Computed values

[r2SCAN+rVV10] adsorbate-free Co (0001) facet, surface Co atom (bonded to 9 Co, and to O of the adsorbate; 0.1 Å above the adsorbate-free surface's top heavy atom) beside intact adsorbed tricarbonyl(1,3-cyclohexadiene)ruthenium, coverage 1.19 per nm²: shortest bond length Co-Co = 2.38 Å, longest bond length Co-Co = 2.50 Å, bond length Co-O (to the adsorbate) = 2.18 Å